compound & symmetry & case & method & result \\
\hline
scandium indium oxide ScIn$_{3}$O$_{6}$ & R3, No. 146 & Ti$_\text{Sc}$, on 1 of 4 sublattice sites & PBEsol & substitutional energy 1.63 eV \\
fcc iridium & - & - & PBEsol & mean density of states in a window of roughly ±0.4 eV centred on E$_{F}$ 0.899 states/eV per atom \\